{"compound": "InSb-IV", "space_group": "Cmcm", "system": "Mo substituting for In (site 1 of 2), 1 in 12", "method": "r2SCAN meta-GGA", "remark": "doubtful: it includes the strain energy of another functional's geometry", "substitution energy [eV]": 2.1}
{"compound": "tetragonal BaZn₃Ga₄", "space_group": "P4/mmm, tetragonal", "system": "germanium on the gallium site, 1 in 16", "method": "DFT-LDA", "remark": "doubtful: it includes the strain energy of another functional's geometry", "substitution energy [eV]": 0.0}
{"compound": "wolframite-type indium vanadate", "space_group": "P2/c, monoclinic", "system": "hafnium on the indium site, 1 in 4", "method": "HSE06 hybrid DFT", "remark": "doubtful: it includes the strain energy of another functional's geometry", "substitution energy [eV]": -6.2}
{"compound": "1T-SiTe2", "space_group": "P-3m1", "system": "Na substituting for Si, 1 in 9", "method": "rev-vdW-DF2", "substitution energy [eV]": 0.1}
{"compound": "tetragonal Zr₂TaRh", "space_group": "P4/mmm, tetragonal", "system": "hafnium on the tantalum site, 1 in 8", "method": "r²SCAN+SOC", "substitution energy [eV]": -0.1}
{"compound": "K3N", "space_group": "P63/mcm", "system": "S substituting for N, 1 in 6", "method": "MACE-MPA-0 (machine-learned potential)", "substitution energy [eV]": -4.3}
{"compound": "rhombohedral Zn₃Ga₅", "space_group": "R3̄m, rhombohedral", "system": "silver on the zinc site, 1 in 12", "method": "BEEF-vdW", "remark": "doubtful: it includes the strain energy of another functional's geometry", "substitution energy [eV]": -0.1}
{"compound": "GdLa3O", "space_group": "Cmmm", "system": "Lu substituting for Gd, 1 in 6", "method": "r2SCAN meta-GGA", "substitution energy [eV]": 0.0}
{"compound": "beta-MgMoO4", "space_group": "C2/m", "system": "Zn substituting for Mg (site 2 of 2), 1 in 4", "method": "SCAN", "remark": "doubtful: it includes the strain energy of another functional's geometry", "substitution energy [eV]": 3.3}
{"compound": "hexagonal Hf₃Co₂Au₃", "space_group": "P6̄2m, hexagonal", "system": "lithium on the gold site, 1 in 9", "method": "DFT (PBEsol)", "substitution energy [eV]": 1.0}
{"compound": "orthorhombic VPd₂Cu", "space_group": "Fmmm, orthorhombic", "system": "manganese on the vanadium site, 1 in 8", "method": "DFT (PBEsol)", "substitution energy [eV]": 0.2}
{"compound": "La2ScIr4Sb3", "space_group": "C222", "system": "Cu substituting for Ir (site 1 of 3), 1 in 12", "method": "r²SCAN+rVV10", "remark": "doubtful: it includes the strain energy of another functional's geometry", "substitution energy [eV]": 0.3}